Crystal; Space group; Method; Mean bond length between the Br site and its 6 nearest neighbours [Å]
Ba2C2Br; C2/c; r2SCAN; 3.460